Task: estimate the r2SCAN result for V4Fe3Ru (No. 123) (remark: metallic, and in good metals electrons carry most of the heat).
Answer: B/G 1.87, longitudinal speed of sound 5.92 km s⁻¹, transverse elastic wave velocity v_t 3.31 km s⁻¹, Debye velocity 3.68 km s⁻¹, T_D 470 K and minimum lattice thermal conductivity κ_min 1.3 W m-1 K-1

Q: What does r2SCAN+rVV10 give for Hg3Se2Br2 (No. 12)?
A: The B/G is 2.98, the longitudinal speed of sound is 2.22 km s⁻¹, the transverse elastic wave velocity v_t is 1.07 km s⁻¹, the Debye velocity is 1.20 km s⁻¹, the T_D is 117 K and the minimum lattice thermal conductivity κ_min is 0.26 W m-1 K-1.

Task: estimate the r2SCAN result for Sr3Zn2Al7 (No. 166) (remark: metallic, and in good metals electrons carry most of the heat).
Answer: B/G 1.31, longitudinal speed of sound 5.60 km s⁻¹, transverse elastic wave velocity v_t 3.45 km s⁻¹, Debye velocity 3.80 km s⁻¹, T_D 408 K and minimum lattice thermal conductivity κ_min 0.90 W m-1 K-1

Task: estimate the r2SCAN result for Ca3RhGa3 (No. 12) (remark: metallic, and in good metals electrons carry most of the heat).
Answer: B/G 2.16, longitudinal speed of sound 4.33 km s⁻¹, transverse elastic wave velocity v_t 2.31 km s⁻¹, Debye velocity 2.59 km s⁻¹, T_D 269 K and minimum lattice thermal conductivity κ_min 0.61 W m-1 K-1

Q: What does r2SCAN give for Ti8C3P2N3 (No. 164) (remark: metallic, and in good metals electrons carry most of the heat)?
A: The B/G is 1.43, the longitudinal speed of sound is 9.60 km s⁻¹, the transverse elastic wave velocity v_t is 5.77 km s⁻¹, the Debye velocity is 6.39 km s⁻¹, the T_D is 854 K and the minimum lattice thermal conductivity κ_min is 2.4 W m-1 K-1.

Task: estimate the r2SCAN result for BaPd4Ag8 (I4/mmm) (remark: metallic, and in good metals electrons carry most of the heat).
Answer: B/G 3.22, longitudinal speed of sound 3.73 km s⁻¹, transverse elastic wave velocity v_t 1.75 km s⁻¹, Debye velocity 1.97 km s⁻¹, T_D 221 K and minimum lattice thermal conductivity κ_min 0.57 W m-1 K-1

Task: estimate the r2SCAN result for BaLaMg17 (R3m) (remark: metallic, and in good metals electrons carry most of the heat).
Answer: B/G 1.36, longitudinal speed of sound 5.52 km s⁻¹, transverse elastic wave velocity v_t 3.36 km s⁻¹, Debye velocity 3.71 km s⁻¹, T_D 375 K and minimum lattice thermal conductivity κ_min 0.78 W m-1 K-1

Q: What does r2SCAN give for UVB4 (Pbam) (remark: metallic, and in good metals electrons carry most of the heat)?
A: The B/G is 1.06, the longitudinal speed of sound is 7.44 km s⁻¹, the transverse elastic wave velocity v_t is 4.81 km s⁻¹, the Debye velocity is 5.28 km s⁻¹, the T_D is 728 K and the minimum lattice thermal conductivity κ_min is 2.0 W m-1 K-1.

Q: What does r2SCAN give for ScPtAl2 (No. 63) (remark: metallic, and in good metals electrons carry most of the heat)?
A: The B/G is 1.91, the longitudinal speed of sound is 5.46 km s⁻¹, the transverse elastic wave velocity v_t is 3.03 km s⁻¹, the Debye velocity is 3.38 km s⁻¹, the T_D is 389 K and the minimum lattice thermal conductivity κ_min is 0.96 W m-1 K-1.

Task: estimate the r2SCAN result for ScHf2NbCo8 (No. 160) (remark: metallic, and in good metals electrons carry most of the heat).
Answer: B/G 2.21, longitudinal speed of sound 5.35 km s⁻¹, transverse elastic wave velocity v_t 2.84 km s⁻¹, Debye velocity 3.17 km s⁻¹, T_D 398 K and minimum lattice thermal conductivity κ_min 1.1 W m-1 K-1

Q: What does r2SCAN give for PrRu2P2 (No. 139) (remark: metallic, and in good metals electrons carry most of the heat)?
A: The B/G is 1.69, the longitudinal speed of sound is 5.29 km s⁻¹, the transverse elastic wave velocity v_t is 3.04 km s⁻¹, the Debye velocity is 3.38 km s⁻¹, the T_D is 389 K and the minimum lattice thermal conductivity κ_min is 0.95 W m-1 K-1.

Task: estimate the r2SCAN result for Cs4Mg3F10 (No. 64).
Answer: B/G 2.13, longitudinal speed of sound 3.85 km s⁻¹, transverse elastic wave velocity v_t 2.07 km s⁻¹, Debye velocity 2.31 km s⁻¹, T_D 263 K and minimum lattice thermal conductivity κ_min 0.65 W m-1 K-1

Task: estimate the r2SCAN result for tetragonal Y2Ge2O7.
Answer: B/G 2.42, longitudinal speed of sound 6.75 km s⁻¹, transverse elastic wave velocity v_t 3.48 km s⁻¹, Debye velocity 3.90 km s⁻¹, T_D 493 K and minimum lattice thermal conductivity κ_min 1.4 W m-1 K-1

Task: estimate the r2SCAN result for In5S7 (C2/m) (remark: metallic, and in good metals electrons carry most of the heat).
Answer: B/G 1.92, longitudinal speed of sound 3.91 km s⁻¹, transverse elastic wave velocity v_t 2.17 km s⁻¹, Debye velocity 2.42 km s⁻¹, T_D 253 K and minimum lattice thermal conductivity κ_min 0.57 W m-1 K-1

Q: What does r2SCAN give for MgZrPd6 (No. 123) (remark: metallic, and in good metals electrons carry most of the heat)?
A: The B/G is 2.69, the longitudinal speed of sound is 4.87 km s⁻¹, the transverse elastic wave velocity v_t is 2.43 km s⁻¹, the Debye velocity is 2.72 km s⁻¹, the T_D is 324 K and the minimum lattice thermal conductivity κ_min is 0.87 W m-1 K-1.

Q: What does r2SCAN give for GdCuW2O8 (No. 2)?
A: The B/G is 2.62, the longitudinal speed of sound is 4.77 km s⁻¹, the transverse elastic wave velocity v_t is 2.40 km s⁻¹, the Debye velocity is 2.69 km s⁻¹, the T_D is 345 K and the minimum lattice thermal conductivity κ_min is 0.99 W m-1 K-1.